compound; case; functional; remark; result
bare Ir(111); ordered monolayer of the thiol C11H22S (R-SH → RS* + ½ H2, R = undec-10-enyl), 5.24 molecules per nm², 1 per cell; rev-vdW-DF2; "not checked against measurements; a thicker slab probably binds a little more strongly"; "per-molecule reaction energy ΔEr (from the uncoated surface and gaseous reactant, ΔEr < 0 favorable) -2.37 eV; ΔE_rxn per unit area (vs uncoated surface + gas, negative if exothermic) -12.4 eV/nm²"
bare RuAl(110); ordered monolayer of the thiol C6HF5S (R-SH → RS* + ½ H2, R = pentafluorophenyl), 2.66 molecules per nm², 1 per cell; rev-vdW-DF2; "not checked against measurements; r2SCAN+rVV10's magnetism here may be an artefact; a packing with broken molecules is lower, so the layer may not last"; "per-molecule reaction energy ΔEr (from the uncoated surface and gaseous reactant, ΔEr < 0 favorable) -2.31 eV; ΔE_rxn per unit area (vs uncoated surface + gas, negative if exothermic) -6.1 eV/nm²"
adsorbate-free W(110) surface; ordered monolayer of the phosphonic acid C6H2F5O3P (R-PO(OH)2 → RPO3H* + ½ H2, R = pentafluorophenyl), coverage 3.54 molecules nm⁻², 2 per surface cell; optB88-vdW on rev-vdW-DF2 geometries; not checked against measurements; per-molecule reaction energy ΔEr (from the uncoated surface and gaseous reactant, ΔEr < 0 favorable) -3.24 eV
hydroxylated m-ZrO₂ (-111) facet with 4.5 bridging OH groups per nm²; ordered monolayer of the silanetriol C6H8O3Si (O-H* + R-Si(OH)3 → O-Si(OH)2R* + H2O, R = phenyl), coverage 2.25 molecules nm⁻², 1 per surface cell; r²SCAN+rVV10 on rev-vdW-DF2 geometries; "not checked against measurements; the silanes aren't cross-linked; protons moved, so the layer isn't quite the equation's product; includes a rearrangement of the surface"; per-molecule reaction energy ΔEr (from the uncoated surface and gaseous reactant, ΔEr < 0 favorable) -1.85 eV
adsorbate-free Co(0001) surface; ordered monolayer of the thiol C18H38S (R-SH → RS* + ½ H2, R = octadecyl), coverage 3.81 molecules nm⁻², 1 per surface cell; BEEF-vdW on rev-vdW-DF2 geometries; not checked against measurements; "per-molecule reaction energy ΔEr (from the uncoated surface and gaseous reactant, ΔEr < 0 favorable) -2.31 eV; work function of the bare surface 5.13 eV"
clean anatase TiO₂(101) surface; ordered monolayer of the phosphonic acid C7H9O3P (R-PO(OH)2 → RPO3H* + H*, R = benzyl, H* on a surface anion), coverage 5.17 molecules nm⁻², 2 per surface cell; BEEF-vdW on rev-vdW-DF2 geometries; "not checked against measurements; protons moved, so the layer isn't quite the equation's product"; per-molecule reaction energy ΔEr (from the uncoated surface and gaseous reactant, ΔEr < 0 favorable) -1.07 eV
adsorbate-free Re(0001) surface; ordered monolayer of the phosphonic acid C12H27O3P (R-PO(OH)2 → RPO3H* + ½ H2, R = dodecyl), coverage 4.36 molecules nm⁻², 2 per surface cell; BEEF-vdW on rev-vdW-DF2 geometries; not checked against measurements; "per-molecule reaction energy ΔEr (from the uncoated surface and gaseous reactant, ΔEr < 0 favorable) -2.45 eV; work function of the bare surface 5.24 eV"
adsorbate-free Cu(100) surface; ordered monolayer of the carboxylic acid C13H23F3O2 (R-COOH → RCOO* + ½ H2, R = 12,12,12-trifluorododecyl), coverage 4.51 molecules nm⁻², 2 per surface cell; optB88-vdW on rev-vdW-DF2 geometries; not checked against measurements; per-molecule reaction energy ΔEr (from the uncoated surface and gaseous reactant, ΔEr < 0 favorable) -2.41 eV
bare GaN(10-10); ordered monolayer of C6H6O (R-OH → RO* + H*, R = phenyl, H* on a surface anion), 3.04 molecules per nm², 1 per cell; r²SCAN+rVV10 on rev-vdW-DF2 geometries; not checked against measurements; per-molecule reaction energy ΔEr (from the uncoated surface and gaseous reactant, ΔEr < 0 favorable) -3.45 eV
bare rutile GeO₂(110); ordered monolayer of the thiol C18H38S (R-SH → RS* + H*, R = octadecyl, H* on a surface anion), coverage 2.8 molecules nm⁻², 1 per surface cell; optB88-vdW on rev-vdW-DF2 geometries; "not checked against measurements; sensitive to the slab's thickness"; per-molecule reaction energy ΔEr (from the uncoated surface and gaseous reactant, ΔEr < 0 favorable) -3.58 eV
bare θ-TaN(0001), ending in Ta; ordered monolayer of the carboxylic acid C11H5F17O2 (R-COOH → RCOO* + ½ H2, R = 1H,1H,2H,2H-perfluorodecyl), 3.36 molecules per nm², 1 per cell; rev-vdW-DF2; "not checked against measurements; the uncoated surface has a lower, rebuilt form; a carboxylate has bent over, and binds through its carbon too"; "per-molecule reaction energy ΔEr (from the uncoated surface and gaseous reactant, ΔEr < 0 favorable) -4.12 eV; ΔE_rxn per unit area (vs uncoated surface + gas, negative if exothermic) -13.8 eV/nm²"
adsorbate-free Ag(111) surface; ordered monolayer of the phosphonic acid C2H7O3P (R-PO(OH)2 → RPO3H* + ½ H2, R = ethyl), coverage 3.97 molecules nm⁻², 2 per surface cell; r²SCAN+rVV10 on rev-vdW-DF2 geometries; not checked against measurements; "per-molecule reaction energy ΔEr (from the uncoated surface and gaseous reactant, ΔEr < 0 favorable) -1.52 eV; work function of the bare surface 4.55 eV"